NH on H-covered Ru(0001) (θ_H = 1 ML, fcc hollows), undissociated, 0.99 molecules/nm² | vdW-DF2 (remark: at best metastable, as a reacted form is lower in r2SCAN+rVV10; a bond of the surface opens) | shortest bond from adsorbate N to surface Ru: 2.05 Å